DFT results

Compound  Space group  Theory  Remark  Energy of mixing ΔE_mix (reference states: Rb2In2PbSn and K2In2PbSn, both in space group P4mm) [meV/atom]
RbK3In4Pb2Sn2  I4mm  LDA  doubtful: it includes the strain energy of another functional's geometry  1.365
KRb3In4Pb2Sn2  I4mm  r²SCAN+rVV10  -  1.241